DFT results

r2SCAN+rVV10 run on tetragonal Li5Sn2Bi in P4/mmm, No. 123 finished: enthalpy of formation = -0.44 eV/atom
r2SCAN+U run on CsCuO2 in Cmcm finished: enthalpy of formation = -1.12 eV/atom
DFT-r2SCAN run on cubic Cs2BaSb in F-43m, No. 216 finished: enthalpy of formation = -0.41 eV/atom
DFT-r2SCAN run on hexagonal Re2RuIr in P-6m2, No. 187 finished: enthalpy of formation = -0.15 eV/atom
r2SCAN+rVV10 run on cubic Ag3TaTe4 in P-43m, No. 215 finished: enthalpy of formation = -0.21 eV/atom
DFT-r2SCAN run on hexagonal Li3Cu3Ag in P-6m2, No. 187 finished: enthalpy of formation = -0.04 eV/atom
DFT-r2SCAN run on monoclinic SrCaZn2O4 in P21/c, No. 14 finished: enthalpy of formation = -2.34 eV/atom
DFT-r2SCAN run on NaSbSe2 in Fd-3m finished: enthalpy of formation = -0.72 eV/atom